DFT results

We ran a mean-field microkinetic model on RPBE//rev-vdW-DF2 (worse than guessing on published processes) on RhH(PF3)4 + O3 + H2 thermal ALD of Rh on an Rh(111) substrate, reactants dosed in the order listed (doses: 10 Pa for 2 s then 100 Pa for 10 s then 100 Pa for 10 s, with 5 s purges) (remark: this model missed its lab check; no growth of Rh; that may be false, as this functional puts deposition too far uphill) and found that its net Rh GPC at 100 °C is 0.00 atoms/nm², its net Rh GPC at 200 °C is 0.00 atoms/nm², its net Rh GPC at 300 °C is 0.00 atoms/nm² and its net Rh GPC at 400 °C is -0.14 atoms/nm².